| Formula | Space group | Method | Remark | Formation energy from the elements [eV atom⁻¹] | lab value |
|---|---|---|---|---|---|
| cadmium selenide | P6₃/mmc, hexagonal | r²SCAN | doubtful: it includes the strain energy of another functional's geometry | -0.6 | CdSe (α, P63mc): formation enthalpy -143.1 kJ/mol (298 K) |
| Ti₃WAl₂C₂ | P3m1, trigonal | GGA-PBEsol | - | -0.7 | - |
| In₃P₂Sb | I4̄m2, tetragonal | PET-OMAD-S (machine-learned potential) | - | -0.1 | - |
| VWCP | R3m | RPBE | - | -0.3 | - |
| YGa₆ | Pm3̄m, cubic | r²SCAN | - | 0.4 | - |
| ordered Ta₀.₅Nb₀.₅N | Pmm2, orthorhombic | r2SCAN+SOC | - | -1.3 | - |
| ZrOs | Pm3̄m, cubic | revTPSS | - | -0.5 | - |
| Sc4SN3 | Pm-3m | DFT-LDA | - | -2.3 | - |